Simulation summary

## alpha-Bi2SeO5 (Aem2), neutral O interstitial, 32-atom cell, from the pure elements
r²SCAN+D4 results
E_form: -0.48 eV

## ordered PbS0.5Se0.5(11-20) surface (No. 166), 8.5 Å thick layer
hybrid DFT (HSE06) results
electron affinity (EA): 3.23 eV

## CuNbO3 (R-3c), (11-20) surface, 10.3 Å film
DFT (PBEsol) results
surface energy per unit area: 0.72 J/m^2

## WMo (Imma), (001) surface, 13.5 Å film
DFT (LDA) results
remark: doubtful
D(E) averaged from about 0.2 eV below to about 0.2 eV above EF: 0.697 states/eV per atom

## Si2CGe (P63mc), B substituting for C, 1 in 8
revTPSS results
D(E) averaged from about 0.4 eV below to about 0.4 eV above EF: 0.148 states/eV per atom

## HfGeSi4N8 (No. 82)
GFN1-xTB (tight binding) results
bulk modulus: 172 GPa

## ordered Mg0.5Zn0.5O(010) surface (No. 8), 4.9 Å thick layer
DFT (PBEsol) results
avg. NN distance rNN: 1.902 Å
z_max − z_min of the slab's atomic positions: 3.278 Å
shortest interatomic distance: 1.854 Å

## tetragonal InTe(101) surface (No. 140), 11.0 Å thick layer
DFT (PBE) results
avg. NN distance rNN: 2.906 Å
z_max − z_min of the slab's atomic positions: 9.667 Å
shortest interatomic distance: 2.691 Å

## GaSb, (10-10) film, about 11 Å thick, with P for the outermost Sb
DFT (PBEsol) results
avg. NN distance rNN: 2.489 Å
vertical height h between the lowest and highest atoms: 8.400 Å
nearest-neighbor distance between a substituted site and the rest of the film: 2.268 Å

## InAl5Sb6 (No. 21), neutral aluminum interstitial (Al_i), 24-site supercell
TPSS results
calculated width of the largest electronic gap close to EF: 0.236 eV
calculated E_LUMO − E_HOMO: 0.000 eV

## ordered ZnSn0.25Ge0.25Si0.5N2 (No. 1)
PW91 results
hole effective mass mh* harmonically averaged over directions: 0.626 m0
mixing energy relative to Zn2GeSiN4 and Zn2SnSiN4 in the Pc structure: 1.020 meV/atom

## ordered Cd0.4Zn0.6Te (No. 119), iodine-on-tellurium substitution (ITe) (site 2 of 3), doped with 10% iodine
RPBE results
calculated width of the largest electronic gap close to EF: 1.002 eV
calculated E_LUMO − E_HOMO: 0.000 eV
observed: Cd0.4Zn0.6Te (alloy, zincblende, F-43m): optical gap 1.7 eV (film, direct, thermally evaporated, annealed at 400 C in Ar, UV-VIS-NIR spectroscopy)

## ordered Sr0.5Ca0.5Br2 (No. 166)
DFT (PBE) results
hole effective mass mh* harmonically averaged over directions: 0.836 m0

## Zn2PI (No. 160), nanosheet, layer count 3
HSE06@PBE results
calculated energy gap: 1.91 eV

## ZrSSe (No. 156), nanosheet, layer count 5
HSE06@PBE results
remark: doubtful
valence band maximum below the vacuum level: 6.23 eV

## CaF2(010) surface (No. 26), 4.2 Å thick layer
PET-MAD-S 1.6 (machine-learned potential) results
surface energy per unit area: 0.72 J/m^2
observed: CaF2 (Fm-3m): surface energy 0.45 J/m² (298 K)